DFT results

| formula | case | functional | remark | potential energy change at 190.48 fs [eV] |
|---|---|---|---|---|
| reconstructed clean m-HfO2(001) surface, subsequently with O exchanged for 2 Br (2.8 per nm²) | recoil ejection of HfBr from the surface, one trajectory at 0 K in a 1.06 nm² cell, HfBr recoiling as a unit along the outward normal with 15.04 eV, having 3 Hf-O and 1 Hf-Br bonds to the surface and its Hf 2.47 Å under the highest atom | r2SCAN molecular dynamics | may be off, as the trajectory didn't conserve energy well | 10.88 |